First-principles data

rhombohedral BaPtAl<sub>2</sub> (R3m), (11-20) surface, t<sub>film</sub> = 10.9 Å
functional: GGA-PBEsol
electron work function: 3.2 eV

trigonal Ti<sub>2</sub>N (dititanium nitride) (P-31m), (10-10) surface, t<sub>film</sub> = 11.8 Å
functional: r²SCAN+D3(BJ)
electron work function: 3.2 eV

CoAl6Ge2 (P-62m), (10-10) surface, 23.0 Å film
functional: GGA-PBEsol
electron work function: 4.2 eV

tetragonal MgTiZn (P4/nmm), (100) surface, t<sub>film</sub> = 7.9 Å
functional: GGA-PBEsol
electron work function: 3.6 eV